crystal, symmetry, system, functional, remark, result, observed
Mo₂SnSe₆, Cm, -2.4% biaxial strain in the (001) plane, r2SCAN+D3(BJ), -, maximum first-shell bond length around molybdenum 2.583 Å; strain perpendicular to the (001) plane 1.234 %, -
Ti2Cu3, Cmcm, +3% shear strain between [001] and [100], DFT (r2SCAN), -, average nearest-neighbor distance ⟨dNN⟩ 2.560 Å; minimum distance from Cu to its nearest neighbors 2.515 Å; maximum first-shell bond length around copper 2.835 Å, -
Ti₂MoCo, Fm-3m, -, PET-OMat-S (machine-learned potential), -, atomic volume 14 A^3/atom, -
barium ferroniobate (Ba₂FeNbO₆), P4/mmm, started as Cm, LAK, -, DOS within ~0.2 eV of EF 0.106 states/eV per atom; DOS spin polarization near EF -40.56 %; largest local spin magnetic moment μ_spin 4.113 μB, -
Cd3Sn3S4Se2, C2/m, -, hybrid DFT (HSE06), -, atomic volume 24 A^3/atom, -
pseudobrookite-type Sc₂TiO₅, -, +2.4% biaxial strain in the (001) plane, hybrid DFT (HSE06), -, theoretical band gap 4.8 eV, -
ZrNiAuSi₂, I-4m2, -, hybrid DFT (HSE06), -, theoretical band gap 0.0 eV, -
Ba2MgMnO6, Fm-3m, -, PBEsol+DMFT, -, largest persistent d-electron local moment in the paramagnet 1.266 μB; maximum instantaneous local moment of a d shell 2.214 μB; ratio of the quasiparticle effective mass to the band mass 1.907, -
ordered Hf₀.₅Zr₀.₅Mo₂O₈, C2, +1% biaxial strain in the (001) plane, hybrid DFT (HSE06), -, onset energy of strong light absorption (abs. coeff. 10/μm) 4.708 eV; reflectance at 589 nm 14.58 %; refractive index at 589 nm 2.236; extinction coefficient at 589 nm 0.000; refractive index at 193 nm 2.317; extinction coefficient at 193 nm 1.482, -
In4SiC4, P63mc, -, hybrid DFT (HSE06), -, theoretical minimum direct band gap 0.501 eV, -
Rb4MoS4, P-43m, +1.2% shear strain between [110] and [001], DFT (r2SCAN), -, average nearest-neighbor distance ⟨dNN⟩ 2.783 Å; minimum distance from Mo to its nearest neighbors 2.317 Å; maximum first-shell bond length around molybdenum 2.318 Å, -
disilicon dinitride oxide (Si₂N₂O), Cmc2₁, +2.4% shear strain between [100] and [010], TASK, -, mh* (harmonic average over directions) 2.102 m_0, -
zinc orthosilicate-V, -, -, vdW-DF3-opt2, -, theoretical band gap 2.3 eV, "Zn2SiO4 (willemite, R-3): band gap 5.4 eV"
ordered In₀.₁₂₅Ga₀.₃₇₅Al₀.₅P, R3m, -, DFT (PBEsol), -, theoretical band gap 1.1 eV, -
Hg₅ZnS₂Te₄, P3m1, on the lattice of Cd5ZnS2Te4, SOGGA, -, Voigt–Reuss–Hill shear modulus 14.23 GPa; E_Hill 39.10 GPa; second-order elastic constant C11 74.50 GPa; second-order elastic constant C12 40.13 GPa; second-order elastic constant C13 37.95 GPa; second-order elastic constant C33 86.12 GPa, -
Ce2CoIr3B4C2, C222, -, r2SCAN-L, "doubtful: the average over energy may be far from the value at the Fermi level itself, and can even change the other way", DOS within ~0.4 eV of EF 1.096 states/eV per atom, -